When the gas-phase ion-pair formation e⁻ + CH2ClI → CH2I⁺ + Cl⁻ + e⁻ is calculated with ωB97M-V//ωB97X-D3(BJ) (remark: not checked against measurements), the 0 K thermochemical limit for the reaction is 8.16 eV.

We ran HSE06-D3(BJ)//r2SCAN+rVV10 on the etch step (*N)2(*NH)Si(NH2) + HF(g) → (*N)2SiF(NH2)···*NH2 (HF adding across the Si-N back bond (to *NH)) on a-Si3N4 with 4.3 NH2/nm² and 4.3 NH/nm² (at the Si that starts bonded to N at 1.71, N at 1.71, N at 1.81 and N at 1.85 Å, 1.16 nm² cell) (remark: one patch of a glass that a learned potential made; one site of one small amorphous model; the surface is metastable, as it has a lower form) and found that its calculated pre-reaction bandgap of the thin slab with surface states is 4.34 eV, its energy of the highest occupied state of the initial slab, referenced to vacuum is -5.17 eV, its position of the slab's lowest empty level prior to reaction, with the vacuum level set to zero is -0.83 eV and its calculated electronic band gap of the thin slab in the transition structure, with surface states included is 4.84 eV.

We ran harmonic transition-state theory on optB88-vdW//rev-vdW-DF2 on isomerization of the cyclic adsorbate cyclo[CCHCHCHCH]* to ring-opened CHCHCHCHC* on Ni(111) (remark: the same calculation in rev-vdW-DF2 missed its lab check on barriers) and found that its log10 k_fwd (s⁻¹) at 200 °C is 6.2, its log10 k_fwd (s⁻¹) at 300 °C is 7.4, its log10 k_fwd (s⁻¹) at 400 °C is 8.2 and its base-10 logarithm of the reverse reaction rate constant in s⁻¹ at 300 °C is 5.2.

We ran r2SCAN ΔSCF on r2SCAN+rVV10 geometries on an N atom (bonded to 3 F, and to Ir of the surface) of intact adsorbed NF3 on Ir(111)-(2×2) with 0.25 ML of O in fcc sites (adsorbed at an areal density of 0.98/nm²) (remark: not checked against measurements; at best metastable, as a reacted form is lower) and found that its XPS chemical shift of N 1s vs. N bonded to 3 F in NF3(g) (adsorbate-free surface work function added) is -3.24 eV, its N 1s binding-energy shift excluding final-state relaxation, with the pre-adsorption surface work function added (reference: N bonded to 3 F in gas-phase NF3) is 2.02 eV and its screening contribution to the N 1s binding energy shift with respect to N bound to 3 F in gaseous NF3, with the work function of the adsorbate-free surface added is -5.26 eV.